First-principles data

A 2D slab of TiPbCl₃I₃ (both in-plane lattice constants changed by +1.6%) was studied in WC (remark: doubtful), where its electron affinity χ equals 5.05 eV.
A 2D slab of MoSSe was studied in PBE+SOC (remark: doubtful), where its electron affinity χ equals 4.34 eV.
A 2D slab of GeBi₂Te₄ was studied in PBE (remark: doubtful), where its electron affinity χ equals 4.29 eV.
Within PBEsol, a 2D slab of SnSb₂Te₄ is found to have an electron affinity χ of 4.45 eV.
Within PBE, a 2D slab of Hf₃Se₅S (both in-plane lattice constants changed by +0.8%) is found to have an electron affinity χ of 4.93 eV.
A sheet of GeSe (+6% biaxial strain in its plane) was studied in PBE, where its electron affinity χ equals 3.76 eV.
Within PBEsol, a sheet of Mg3Pb2SiCl18 is found to have an electron affinity χ of 6.18 eV.
A 2D slab of BiSbGa₂Te₆ (both in-plane lattice constants changed by +3%) was studied in HSE06@PBE (remark: doubtful), where its electron affinity χ equals 4.55 eV.
Within WC, a sheet of HfSeTe (+6% biaxial strain in its plane) (remark: doubtful) is found to have an electron affinity χ of 4.63 eV.
A 2D slab of PbO (plumbous oxide) (both in-plane lattice constants changed by +1%) was studied in HSE06@PBE, where its electron affinity χ equals 1.96 eV.
A 2D slab of ordered InSe₀.₇₅S₀.₂₅ was studied in LAK (remark: doubtful), where its electron affinity χ equals 4.11 eV.
A 2D slab of ordered HfS₀.₅Se₁.₅ (both in-plane lattice constants changed by +1.5%) was studied in SCAN, where its electron affinity χ equals 5.00 eV.
Within PBEsol, a 2D slab of ordered Hf₀.₅Zr₀.₅S₂ (both in-plane lattice constants changed by +2%) is found to have an electron affinity χ of 5.21 eV.
Within PBEsol, a sheet of Ti2S3Se is found to have an electron affinity χ of 5.91 eV.
A sheet of Hf2ZrTiN4Br4 (+2.25% biaxial strain in its plane) was studied in LDA (remark: doubtful), where its electron affinity χ equals 5.50 eV.
A 2D slab of Sb₂STe₂ (both in-plane lattice constants changed by +1.5%) was studied in HSE06 (remark: doubtful), where its electron affinity χ equals 4.04 eV.